Calculated properties

With optB88-vdW//rev-vdW-DF2, we obtain for EtCpH on Ru(0001) (EtCpH: 1-ethylcyclopentadiene) (remark: the same calculation in rev-vdW-DF2 missed its lab check) an adsorption energy, with more negative values meaning stronger binding of -2.32 eV and a formation energy w.r.t. CH4(g) + H2(g) of 4.76 eV. Calculations on CpH adsorbed on α-cristobalite SiO2(101) with 4.9 single silanols per nm² (coverage 0.61 per nm², intact) with rev-vdW-DF2//r2SCAN+rVV10 (remark: the same calculation in r2SCAN+rVV10 missed its lab check) yield an Ead (negative values indicate attraction to the surface) of -0.49 eV.